Simulation summary

We ran hybrid DFT (HSE06) on ScRhCuSi2 (F222, No. 22) and found that its electronic DOS in a window of about ±0.4 eV centered on the Fermi energy is 0.439 states/eV per atom. When Zr2Au (C2/m, No. 12) is calculated with hybrid DFT (HSE06) (remark: doubtful: this method may have relaxed the cell to another structure than the given one), the electronic DOS in a window of about ±0.4 eV centered on the Fermi energy is 0.402 states/eV per atom.